With RPBE, we obtain for the Σ3 (110) twist grain boundary in bcc Mo (uniaxially strained along the GB normal at 0 K with no lateral relaxation, 39-site bicrystal, minimum width 2.7 Å, GB spacing 15 Å) (remark: not checked against measurements; too small to tell from the scatter between runs) a fractional change in ideal strength under tension relative to the perfect lattice pulled identically in its smallest cell of -9.9 %.